According to PBE+D3(BJ), a 2D slab of ordered GaTe0.5Se0.5 (#160) (3-layer) (remark: doubtful) has an ionization potential (IP) of 4.50 eV.
At the DFT (LDA) level, a 2D slab of arsenic (#64) (2-layer) shows an ionization potential (IP) of 4.66 eV.
At the DFT (LDA) level, a (110)-oriented surface of zinc blende mercury(II) selenide (#216) (4.3 Å slab) shows an ionization potential (IP) of 5.49 eV. Experiment gives HgSe (F-43m) an ionisation energy of 5.8 eV (photoelectric threshold).
According to HSE06@PBE, a (10-10)-oriented surface of wurtzite zinc monosulfide (#186) (13.1 Å slab) has an ionization potential (IP) of 6.79 eV. Measurements on ZnS (phase not stated) find an ionisation energy of 7.5 eV (photothreshold).
At the PBE0@PBE level, a (100)-oriented surface of BiSi2NbO8 (#119) (6.9 Å slab) shows an ionization potential (IP) of 7.93 eV.
According to DFT-PBEsol, a (010)-oriented surface of BaNCSCl (#11) (9.1 Å slab) has an ionization potential (IP) of 5.72 eV.
According to rev-vdW-DF2, a sheet of SnSb2Te4 (R-3m) (2 layers) has an ionization potential (IP) of 4.87 eV.
According to DFT-PBE, the (001) surface of ZrTiO4 (P2/c) (5.2 Å film) has an ionization potential (IP) of 6.24 eV.
At the DFT-PBEsol level, a (11-20)-oriented surface of ferroelectric lithium metatantalate (7.7 Å slab) shows an ionization potential (IP) of 7.02 eV.
At the revPBE level, a (11-20)-oriented surface of GaAl2P3 (#156) (7.7 Å slab) shows an ionization potential (IP) of 5.49 eV.
According to DFT (LDA), a (110)-oriented surface of chalcopyrite-type CuPN2 (4.6 Å slab) has an ionization potential (IP) of 5.95 eV.
According to PBE0@PBE, a (010)-oriented surface of ordered CdS0.75Se0.25 (#8) (8.5 Å slab) has an ionization potential (IP) of 7.05 eV.